DFT results

formula & space group & system & theory & result \\
\hline
ordered Ga$_{0.5}$Al$_{0.5}$As & R3m & -2.4% (0001) biaxial strain & GFN1-xTB (tight binding) & energy relative to the unstrained cell 11.08 meV/atom; mean in-plane stress, positive in tension -3.346 GPa \\
ordered PbZr$_{0.5}$Ti$_{0.5}$O$_3$ & I4mm & -0.8% (001) biaxial strain & r²SCAN & energy relative to the unstrained cell 1.218 meV/atom; mean in-plane stress, positive in tension -1.658 GPa \\
magnesium plumbide & Fm$\bar{3}$m & uniaxial strain ε = -3% along [001] & EAM (force field) & energy relative to the unstrained cell -0.309 meV/atom; uniaxial stress, positive in tension 0.087 GPa \\
Sc$_2$InN$_3$ & I4/mmm & uniaxial strain ε = +0.75% along [110] & PBEsol & energy relative to the unstrained cell 0.521 meV/atom; uniaxial stress, positive in tension 2.206 GPa \\
ThNi$_2$Ge$_2$ & I4/mmm & +0.75% (001) biaxial strain & SevenNet-l3i5 (machine-learned potential) & energy relative to the unstrained cell 0.936 meV/atom; mean in-plane stress, positive in tension 1.173 GPa \\
ordered Si$_{0.5}$Ge$_{0.375}$Sn$_{0.125}$ & Pm & +2% (001) biaxial strain & GFN1-xTB (tight binding) & energy relative to the unstrained cell 8.172 meV/atom; mean in-plane stress, positive in tension 2.664 GPa \\
MgCu2 & I4/mmm & -3% uniaxial strain along [100] & PET-MAD-S 1.6 (machine-learned potential) & energy relative to the unstrained cell 1.063 meV/atom; uniaxial stress, positive in tension -0.814 GPa \\
L10 NiZn & P4/mmm & +1% biaxial strain in the (001) plane & PET-MAD-S 1.6 (machine-learned potential) & energy relative to the unstrained cell 0.621 meV/atom; mean in-plane stress, positive in tension 0.824 GPa \\